DFT results

| compound | space group | theory | result |
|---|---|---|---|
| rhombohedral RbBrCl₂ | R3̄m | r2SCAN+rVV10 | n-type DOS effective mass 3.3 m_0; N_C (300 K) 1.5e+20 cm⁻³; CB1–CB2 separation 3.81 eV; valence-band hole effective mass 2.1 m_0; hole density-of-states effective mass 5.8 m_0; effective density of states in the valence band at 300 K 3.5e+20 cm⁻³ |
| Rb2PbMnCl6 | Fm-3m | r2SCAN+U+rVV10 | n-type DOS effective mass 1.4 m_0; N_C (300 K) 4e+19 cm⁻³; CB1–CB2 separation within the CBM spin channel 0.34 eV; valence-band hole effective mass 1.4 m_0; hole density-of-states effective mass 2.8 m_0; effective density of states in the valence band at 300 K 1.2e+20 cm⁻³ |
| monoclinic Li₂SrCdCl₆ (lithium strontium cadmium chloride) | C2/c | r2SCAN+rVV10 | n-type DOS effective mass 0.63 m_0; N_C (300 K) 1.3e+19 cm⁻³; CB1–CB2 separation 0.52 eV; valence-band hole effective mass 4.9 m_0; hole density-of-states effective mass 12 m_0; effective density of states in the valence band at 300 K 1e+21 cm⁻³ |
| cubic Ra₂MgWO₆ (radium magnesium tungsten oxide) | Fm3̄m | DFT (r2SCAN) | n-type DOS effective mass 2.7 m_0; N_C (300 K) 1.1e+20 cm⁻³; CB1–CB2 separation 0.78 eV; valence-band hole effective mass 2.9 m_0; hole density-of-states effective mass 13 m_0; effective density of states in the valence band at 300 K 1.2e+21 cm⁻³ |
| trigonal Pb₃Zn₃V₂TeO₁₄ | P321 | DFT (r2SCAN) | n-type DOS effective mass 0.62 m_0; N_C (300 K) 1.2e+19 cm⁻³; CB1–CB2 separation 0.11 eV; valence-band hole effective mass 3.3 m_0; hole density-of-states effective mass 6.0 m_0; effective density of states in the valence band at 300 K 3.7e+20 cm⁻³ |
| Cs3V2Br9 | P63/mmc | r2SCAN+U+rVV10 | n-type DOS effective mass 1.2 m_0; N_C (300 K) 3.1e+19 cm⁻³; CB1–CB2 separation within the CBM spin channel 0.00 eV; separation between E_c↑ and E_c↓ 1.13 eV; valence-band hole effective mass 4.3 m_0; hole density-of-states effective mass 4.2 m_0 |
| TlPbPSe4 | Pna21 | r2SCAN+rVV10 | n-type DOS effective mass 0.41 m_0; N_C (300 K) 6.6e+18 cm⁻³; CB1–CB2 separation 0.20 eV; valence-band hole effective mass 0.82 m_0; hole density-of-states effective mass 2.1 m_0; effective density of states in the valence band at 300 K 7.8e+19 cm⁻³ |
| orthorhombic La₂PtO₄ (lanthanum platinum oxide) | Cmce | DFT (r2SCAN) | n-type DOS effective mass 4.7 m_0; N_C (300 K) 2.5e+20 cm⁻³; CB1–CB2 separation 1.83 eV; valence-band hole effective mass 1.7 m_0; hole density-of-states effective mass 12 m_0; effective density of states in the valence band at 300 K 9.9e+20 cm⁻³ |
| KNaGa2H8 | R-3m | DFT (r2SCAN) | n-type DOS effective mass 0.51 m_0; N_C (300 K) 9.2e+18 cm⁻³; CB1–CB2 separation 0.63 eV; valence-band hole effective mass 1.6 m_0; hole density-of-states effective mass 5.9 m_0; effective density of states in the valence band at 300 K 3.6e+20 cm⁻³ |
| orthorhombic LaPtO₃ (lanthanum platinum oxide) | Pbcm | DFT (r2SCAN) | n-type DOS effective mass 5.6 m_0; N_C (300 K) 3.3e+20 cm⁻³; CB1–CB2 separation within the CBM spin channel 0.47 eV; valence-band hole effective mass 5.5 m_0; hole density-of-states effective mass 14 m_0; effective density of states in the valence band at 300 K 1.3e+21 cm⁻³ |
| cubic Cs₂HgGeCl₆ | Fm3̄m | r2SCAN+rVV10 | n-type DOS effective mass 0.63 m_0; N_C (300 K) 1.3e+19 cm⁻³; CB1–CB2 separation 3.82 eV; valence-band hole effective mass 0.49 m_0; hole density-of-states effective mass 2.4 m_0; effective density of states in the valence band at 300 K 9.4e+19 cm⁻³ |
| C14H16N2O5S | P-1 | r2SCAN+rVV10 | n-type DOS effective mass 9.2 m_0; N_C (300 K) 7e+20 cm⁻³; CB1–CB2 separation 0.07 eV; valence-band hole effective mass 2.0 m_0; hole density-of-states effective mass 4.9 m_0; effective density of states in the valence band at 300 K 2.7e+20 cm⁻³ |
| monoclinic Cs₂SnW₃O₁₂ (cesium tin tungsten oxide) | C2 | DFT (r2SCAN) | n-type DOS effective mass 6.3 m_0; N_C (300 K) 4e+20 cm⁻³; CB1–CB2 separation 0.49 eV; valence-band hole effective mass 5.8 m_0; hole density-of-states effective mass 12 m_0; effective density of states in the valence band at 300 K 1e+21 cm⁻³ |
| orthorhombic Nb₂S₂ICl | Imm2 | DFT (r2SCAN) | n-type DOS effective mass 2.5 m_0; N_C (300 K) 1e+20 cm⁻³; CB1–CB2 separation 0.32 eV; valence-band hole effective mass 2.5 m_0; hole density-of-states effective mass 2.6 m_0; effective density of states in the valence band at 300 K 1.1e+20 cm⁻³ |
| Mg2CdSe3 | Cc | r2SCAN+rVV10 | n-type DOS effective mass 0.20 m_0; N_C (300 K) 2.2e+18 cm⁻³; CB1–CB2 separation 1.39 eV; valence-band hole effective mass 1.2 m_0; hole density-of-states effective mass 3.0 m_0; effective density of states in the valence band at 300 K 1.3e+20 cm⁻³ |
| monoclinic Ca₃Ag₂F₈ (calcium silver fluoride) | P2/m | DFT (r2SCAN) | n-type DOS effective mass 1.2 m_0; N_C (300 K) 3.1e+19 cm⁻³; CB1–CB2 separation 1.55 eV; valence-band hole effective mass 16 m_0; hole density-of-states effective mass 11 m_0; effective density of states in the valence band at 300 K 9.3e+20 cm⁻³ |
| rhombohedral Mg₃MoH₆ (magnesium molybdenum hydride) | R3̄ | DFT (r2SCAN) | n-type DOS effective mass 1.7 m_0; N_C (300 K) 5.3e+19 cm⁻³; CB1–CB2 separation 0.14 eV; valence-band hole effective mass 0.92 m_0; hole density-of-states effective mass 6.0 m_0; effective density of states in the valence band at 300 K 3.7e+20 cm⁻³ |
| orthorhombic CsErHgS₃ (cesium erbium mercury sulfide) | Cmcm | r2SCAN+rVV10 | n-type DOS effective mass 0.39 m_0; N_C (300 K) 6e+18 cm⁻³; CB1–CB2 separation 0.70 eV; valence-band hole effective mass 0.96 m_0; hole density-of-states effective mass 1.6 m_0; effective density of states in the valence band at 300 K 4.9e+19 cm⁻³ |
| monoclinic Y₂Au₅F₂₁ (yttrium gold fluoride) | P2/c | DFT (r2SCAN) | n-type DOS effective mass 6.2 m_0; N_C (300 K) 3.8e+20 cm⁻³; CB1–CB2 separation 0.00 eV; valence-band hole effective mass 28 m_0; hole density-of-states effective mass 20 m_0; effective density of states in the valence band at 300 K 2.2e+21 cm⁻³ |
| tetragonal Rb₂Na₄Be₂O₅ (rubidium sodium beryllium oxide) | P4₂/mnm | DFT (r2SCAN) | n-type DOS effective mass 0.42 m_0; N_C (300 K) 6.9e+18 cm⁻³; CB1–CB2 separation 1.31 eV; valence-band hole effective mass 16 m_0; hole density-of-states effective mass 14 m_0; effective density of states in the valence band at 300 K 1.3e+21 cm⁻³ |
| cubic K₄CdNp₃O₁₂ (potassium cadmium neptunium oxide) | Im3̄m | DFT (r2SCAN) | n-type DOS effective mass 5.2 m_0; N_C (300 K) 3e+20 cm⁻³; CB1–CB2 separation within the CBM spin channel 0.00 eV; hole density-of-states effective mass 50 m_0; effective density of states in the valence band at 300 K 8.9e+21 cm⁻³; valence-band separation E_v1 − E_v2 within the VBM spin channel 0.00 eV |
| YPO4 | P21/c | DFT (r2SCAN) | n-type DOS effective mass 2.1 m_0; N_C (300 K) 7.5e+19 cm⁻³; CB1–CB2 separation 0.00 eV; valence-band hole effective mass 5.1 m_0; hole density-of-states effective mass 7.6 m_0; effective density of states in the valence band at 300 K 5.3e+20 cm⁻³ |
| monoclinic RaLaBr₅ (radium lanthanum bromide) | C2/c | r2SCAN+rVV10 | n-type DOS effective mass 36 m_0; N_C (300 K) 5.5e+21 cm⁻³; CB1–CB2 separation 0.00 eV; valence-band hole effective mass 1.3 m_0; hole density-of-states effective mass 1.3 m_0; effective density of states in the valence band at 300 K 3.6e+19 cm⁻³ |
| monoclinic K₂SbBr₅ | C2 | r2SCAN+rVV10 | n-type DOS effective mass 3.8 m_0; N_C (300 K) 1.8e+20 cm⁻³; CB1–CB2 separation 1.59 eV; valence-band hole effective mass 1.5 m_0; hole density-of-states effective mass 3.3 m_0; effective density of states in the valence band at 300 K 1.5e+20 cm⁻³ |
| triclinic RbPaH₂Cl₈ | P1̄ | r2SCAN+rVV10 | n-type DOS effective mass 31 m_0; N_C (300 K) 4.3e+21 cm⁻³; CB1–CB2 separation 0.26 eV; valence-band hole effective mass 4.6 m_0; hole density-of-states effective mass 6.9 m_0; effective density of states in the valence band at 300 K 4.6e+20 cm⁻³ |
| tetragonal BaSr₃Ti₄O₁₂ (barium strontium titanium oxide) | I4mm | DFT (r2SCAN) | n-type DOS effective mass 1.2 m_0; N_C (300 K) 3.2e+19 cm⁻³; CB1–CB2 separation 0.14 eV; valence-band hole effective mass 1.6 m_0; hole density-of-states effective mass 2.7 m_0; effective density of states in the valence band at 300 K 1.1e+20 cm⁻³ |
| BaSr2AlO4F | I4/mcm | DFT (r2SCAN) | n-type DOS effective mass 1.9 m_0; N_C (300 K) 6.4e+19 cm⁻³; CB1–CB2 separation 0.45 eV; valence-band hole effective mass 2.1 m_0; hole density-of-states effective mass 4.1 m_0; effective density of states in the valence band at 300 K 2.1e+20 cm⁻³ |
| tetragonal RbBaPaS₄ (rubidium barium protactinium sulfide) | I4mm | r2SCAN+rVV10 | n-type DOS effective mass 6.0 m_0; N_C (300 K) 3.7e+20 cm⁻³; CB1–CB2 separation 0.00 eV; valence-band hole effective mass 0.95 m_0; hole density-of-states effective mass 1.5 m_0; effective density of states in the valence band at 300 K 4.7e+19 cm⁻³ |
| Bi4Te3S3 | R3m | r2SCAN+rVV10 | n-type DOS effective mass 0.34 m_0; N_C (300 K) 5.1e+18 cm⁻³; CB1–CB2 separation 0.63 eV; valence-band hole effective mass 0.90 m_0; hole density-of-states effective mass 2.0 m_0; effective density of states in the valence band at 300 K 7.1e+19 cm⁻³ |
| BiCuP2Se6 | P-31c | r2SCAN+rVV10 | n-type DOS effective mass 0.25 m_0; N_C (300 K) 3.1e+18 cm⁻³; CB1–CB2 separation 0.19 eV; valence-band hole effective mass 1.7 m_0; hole density-of-states effective mass 5.8 m_0; effective density of states in the valence band at 300 K 3.5e+20 cm⁻³ |
| trigonal CsAgPdF₆ (cesium silver palladium fluoride) | P312 | DFT (r2SCAN) | n-type DOS effective mass 10 m_0; N_C (300 K) 8.1e+20 cm⁻³; CB1–CB2 separation 0.04 eV; hole density-of-states effective mass 45 m_0; effective density of states in the valence band at 300 K 7.7e+21 cm⁻³; energy spacing of the two uppermost valence bands 0.00 eV |
| orthorhombic NiC₂N₄H₂ | Pnnm | DFT (r2SCAN) | n-type DOS effective mass 5.1 m_0; N_C (300 K) 2.9e+20 cm⁻³; CB1–CB2 separation within the CBM spin channel 0.00 eV; separation between E_c↑ and E_c↓ 1.75 eV; valence-band hole effective mass 1.9 m_0; hole density-of-states effective mass 2.0 m_0 |